Calculated properties

thortveitite-type manganese pyrophosphate in C2/m by r2SCAN+rVV10 → enthalpy of formation -2.38 eV/atom
boron subphosphide in R-3m by SCAN → enthalpy of formation -0.33 eV/atom [experiment: formation enthalpy = -129.7 kJ/mol (298 K, from white phosphorus; uncertainty up to 25 kcal/mol; assumed Debye temperature used, vapour equilibrium)]
hexagonal yttrium orthoaluminate in P6_3/mmc by SCAN → enthalpy of formation -3.57 eV/atom [experiment: YAlO3 (perovskite, Pnma): formation enthalpy = -1813.4 kJ/mol, or -3.7589 eV/atom (298 K)]
Eu2ZnGe2OS6 in P-42_1m by PBE0 → enthalpy of formation -1.38 eV/atom
yttrium tritelluride in Cmcm by PBE+D3 → enthalpy of formation -0.97 eV/atom
B20 MnSi in P213 by LAK → enthalpy of formation -0.10 eV/atom [experiment: formation enthalpy = -58.8 kJ/mol (298 K)]
CsCl-type TlBr in Pm-3m by r2SCAN-L → enthalpy of formation -0.98 eV/atom [experiment: formation enthalpy = -173.2 kJ/mol, or -0.8975 eV/atom (298.15 K)]
Pb7O4(BO3)Br3 in C2/c by revTPSS → enthalpy of formation -1.29 eV/atom